Calculated properties

compound & case & functional & electron affinity χ [eV] \\
\hline
NaAlP$_2$Se$_6$ & neutral Al-on-Na antisite defect in a sheet, 40-atom cell & HISS & 3.9 \\